Calculations on Ge2Sb2Se2Te2S [Cm, monoclinic] with PBE (remark: doubtful: the cell and its end members may not have kept one structure) yield an energy of mixing from Ge2Sb2Se2Te3 and Ge2Sb2Se2S3 in the Cm structure of 23.07 meV/atom. With HSEsol, we obtain for Ge2Sb2Se2TeS2 [Cm, monoclinic] (remark: doubtful: it includes the strain energy of another functional's geometry) an energy of mixing from Ge2Sb2Se2Te3 and Ge2Sb2Se2S3 in the Cm structure of 29.32 meV/atom.